When hexagonal Ga2S3 (P6_1) (-1% biaxial strain parallel to (11-20)) is calculated with PET-OMat-S (machine-learned potential), the strain-induced change in total energy is 1.158 meV per atom and the average in-plane stress (tensile positive) is -0.825 GPa.
We ran r²SCAN+D3(BJ) on Sn2O3 (C2/m) (+2% equibiaxial strain in (001), other strain components zero) and found that its strain-induced change in total energy is 5.727 meV per atom and its average in-plane stress (tensile positive) is 2.749 GPa.
We ran MACE-MPA-0 (machine-learned potential) on K2NiF4-type Sr2VO4 (+2.4% equibiaxial strain in (100), other strain components zero) and found that its strain-induced change in total energy is 12.31 meV per atom and its average in-plane stress (tensile positive) is 5.627 GPa.
When Ba3SrHf4O12 (Amm2) (+1.2% biaxial strain parallel to (001)) is calculated with PET-MAD-S 1.6 (machine-learned potential), the strain-induced change in total energy is 3.956 meV per atom and the average in-plane stress (tensile positive) is 3.667 GPa.
When Si2CN4 (Aea2) (-0.5% biaxial strain parallel to (001)) is calculated with GFN1-xTB (tight binding), the strain-induced change in total energy is 0.715 meV per atom and the average in-plane stress (tensile positive) is -1.607 GPa.
We ran r²SCAN+rVV10 on Cu2CdSnTe4 (I-42m) (uniaxially strained by +2.25% along [100], zero transverse strain) and found that its strain-induced change in total energy is 3.129 meV per atom and its uniaxial stress (tension positive) is 1.481 GPa.
When In4Al2AsSb5 (P3m1) (-1% biaxial strain parallel to (0001)) is calculated with DFT-r2SCAN, the strain-induced change in total energy is 2.126 meV per atom and the average in-plane stress (tensile positive) is -1.081 GPa.
When InAl2NP2 (Imm2) (+3% biaxial strain in the (001) plane) is calculated with DFT-r2SCAN, the strain-induced change in total energy is 13.24 meV per atom and the average in-plane stress (tensile positive) is 3.803 GPa.
We ran DFT-PBEsol on AuInTe2 (P1) (+0.8% biaxial strain in the (001) plane) and found that its strain-induced change in total energy is 0.687 meV per atom and its average in-plane stress (tensile positive) is 0.456 GPa.
We ran PET-OMAD-S (machine-learned potential) on Sc2GaN3 (I4/mmm) (-1% biaxial strain in the (001) plane) and found that its strain-induced change in total energy is 2.576 meV per atom and its average in-plane stress (tensile positive) is -3.979 GPa.
We ran optB88-vdW on H6O2ICl (R3m) (-3% biaxial strain in the (0001) plane, other dimensions held) (remark: doubtful: it relaxed to a cell whose proportions differ from the given one's by over 8%) and found that its strain-induced change in total energy is 5.064 meV per atom and its average in-plane stress (tensile positive) is -2.200 GPa.
When CrB-type VB (uniaxial strain ∥ [010]: -1.6%) is calculated with PET-OMAD-S (machine-learned potential), the strain-induced change in total energy is 3.947 meV per atom and the uniaxial stress (tension positive) is -9.170 GPa.